{"compound": "hydroxylated (001) surface of monoclinic HfO2 with 7.6 bridging OH groups per nm²", "system": "F atom (bonded to Si; F-Si 1.59 Å; one of 2 alike) of intact adsorbed SiF4, coverage 0.95 per nm²", "method": "PBEsol ΔSCF on r²SCAN+rVV10 geometries", "remark": "its lab check passed, but had no case like this", "F 1s binding energy (referenced to the vacuum level of the adsorbate-free surface, calibrated to one measured line) [eV]": 691.21}